First-principles data

Calculations on a TaBr5 adsorbate on Si-terminated TaSi2(10-12) bearing 17.7 Ta atoms nm⁻² (1.53 nm² surface supercell) with r2SCAN+rVV10//rev-vdW-DF2 (remark: the same calculation in rev-vdW-DF2 missed its lab check on clean surfaces; the surface itself rearranges; an adsorbed state may be short-lived; it may split as it lands; the layer has a lower arrangement that the search missed) yield an adsorption energy, with more negative values meaning stronger binding of -7.21 eV.